Computed values

formula, case, method, remark, "lowest frequency of resonant phonon scattering, identified from phase shifts, sharp or broad [THz]"
beta-silicon carbide, "point defect Ni_{i}, charge +1, 1 unpaired electron", PBEsol (partly with r²SCAN force constants) + T-matrix, not checked against measurements; the defect's scattering is probably a little low; a charged defect's resonance can depend on the cell's size; leaves out scattering by the defect's spin or reorientation; sensitive to a small gap between the defect's levels, 3.2
diamond (carbon), "point defect Sr_{C}, charge +1, 3 unpaired electrons", HSE06 (partly with r²SCAN force constants) + T-matrix, "not checked against measurements; leaves out scattering by the defect's spin or reorientation; from a small supercell, whose images affect the defect strongly", 4.0